First-principles data

transition-state theory on optB88-vdW//r2SCAN+rVV10 (no better than guessing on published processes) gives the initial uptake of MoO2Cl2 after the inhibitor butylphosphonic acid (100 Pa; a full layer wherever it stays) on amorphous MoO₃ surface (4.1 OH nm⁻²) representing the native oxide on Mo relative to the amorphous HfO₂ surface (6.7 OH nm⁻²) (precursor at 10 Pa) (remark: r2SCAN+rVV10 missed its lab check on sticking probabilities; first steps on ideal surfaces, not a film's selectivity; one patch of a glass that a learned potential made; this approach missed its lab check on selectivity; uptake on HfO2 is rough; uptake on oxidised Mo is rough) a log10 of the uptake rate on oxidised Mo over that on HfO2 (250 °C) of 2.6, a log10 of the uptake rate on oxidised Mo over that on HfO2 (400 °C) of 1.9 and a log10 of the uptake rate on oxidised Mo over that on HfO2 (550 °C) of 1.5.